Calculated properties

Task: estimate the r2SCAN result for InSnTi₄ (space group P6̄m2).
Answer: density 6.429 g/cm³, mean distance to the nearest neighbour 2.754 Å and mean distance from In to its 11 nearest neighbours 2.942 Å

Q: What does r2SCAN+SOC give for the (110) surface of Zr2PdGa (space group P4/mmm) (10.7 Å film)?
A: The density of states within about 0.2 eV of the Fermi level is 0.754 states/eV per atom.

Q: What does PBEsol give for AgDyTe₂(0 0 1) surface (space group P4̄2₁m) (4.7 Å slab)?
A: The mean distance to the nearest neighbour is 2.907 Å, the distance between the film's outermost nuclei is 3.114 Å and the shortest distance between two atoms is 2.906 Å.

Q: What does r2SCAN give for niobium gallium carbide MAX phase (space group P6₃/mmc)?
A: The density of states within about 0.4 eV of the Fermi level is 0.381 states/eV per atom.

Task: estimate the vdW-DF3-opt2 result for a (100) thin film of InP (indium(III) phosphide) (~14 Å thick, outermost P replaced by Sb) (remark: doubtful: the gap is so narrow that the bands may be crossed or inverted).
Answer: calculated band gap 0.12 eV

Q: What does r2SCAN give for Cr₃MoTi₂V₁₀ (space group Pmmm)?
A: The calculated band gap is 0.00 eV.

Q: What does r2SCAN+D3(BJ) give for AuCs₂O₄Pd(0 1 0) surface (space group Amm2) (5.2 Å slab)?
A: The surface energy is 0.22 J/m².

Q: What does r2SCAN give for AlCoTa (space group P6̄2m)?
A: The volume is 14.0 Å³ per atom.

Q: What does PBEsol give for AgAlSeS (space group I212121) (remark: doubtful: the cell is unstable against strain in DFT)?
A: The bulk modulus is 67 GPa.

Q: What does LDA give for cobalt incorporated on the copper sublattice in Al₄CuMo (space group P4/mmm) (substituted fraction x = 1/4)?
A: The density of states within about 0.4 eV of the Fermi level is 0.526 states/eV per atom.

Q: What does PBEsol give for Ni₂PdPt (space group R3̄m)?
A: The density of states within about 0.4 eV of the Fermi level is 1.517 states/eV per atom, the spin polarisation near the Fermi level is -42.94 % and the largest spin moment on one atom is 0.740 μB.

Task: estimate the PBEsol result for AgNi₅Rh₃ (space group Fmm2).
Answer: net magnetic moment 0.58 μB per atom